Compound  Space group  Case  Method  Remark  Result
GaB2P3  Cmc21  -  PBE+D3  -  calculated widest band gap in the vicinity of the Fermi level 0.337 eV; calculated gap between the highest occupied and lowest unoccupied levels 0.337 eV
HfSnO4  I41/amd  substitutional vanadium impurity at the hafnium site, 1 in 4  PW91+U  doubtful  calculated widest band gap in the vicinity of the Fermi level 1.624 eV
rock-salt vanadium monocarbide  -  substitutional zirconium impurity at the vanadium site, 1 in 16  PBEsol  -  substitution energy 0.46 eV
Sn4C3Ge  R3m  neutral native carbon interstitial, 32-atom cell  r2SCAN  -  maximum host-atom displacement Δr_max 1.795 angstrom